Calculated properties

LaPt2Ge (space group No. 62) was studied in r²SCAN, where its colour CIELAB (L*) equals 78, its colour CIELAB (a*) equals -1, its colour CIELAB (b*) equals 5 and its colour CIELAB (C*) equals 5.

BaAgAl2 (space group Cmcm) was studied in r²SCAN, where its colour CIELAB (L*) equals 75, its colour CIELAB (a*) equals 3, its colour CIELAB (b*) equals -1 and its colour CIELAB (C*) equals 3.

Ca2ZnAl (space group No. 38) was studied in r²SCAN, where its colour CIELAB (L*) equals 82, its colour CIELAB (a*) equals -1, its colour CIELAB (b*) equals 2 and its colour CIELAB (C*) equals 2.

Within r²SCAN, ScHf (space group No. 59) is found to have a colour CIELAB (L*) of 78, a colour CIELAB (a*) of -1, a colour CIELAB (b*) of -2 and a colour CIELAB (C*) of 3.

Y3Pd4Ge4 (space group No. 71) was studied in r²SCAN, where its colour CIELAB (L*) equals 71, its colour CIELAB (a*) equals 4, its colour CIELAB (b*) equals 11 and its colour CIELAB (C*) equals 12.

Within r²SCAN, Ca4AuIn (space group No. 11) is found to have a colour CIELAB (L*) of 82, a colour CIELAB (a*) of -1, a colour CIELAB (b*) of 3 and a colour CIELAB (C*) of 3.

Ti2CoGa2 (space group No. 141) was studied in r²SCAN, where its colour CIELAB (L*) equals 78, its colour CIELAB (a*) equals 2, its colour CIELAB (b*) equals 1 and its colour CIELAB (C*) equals 2.

Sr3Zn7Al2 (space group No. 166) was studied in r²SCAN, where its colour CIELAB (L*) equals 85, its colour CIELAB (a*) equals 3, its colour CIELAB (b*) equals 2 and its colour CIELAB (C*) equals 3.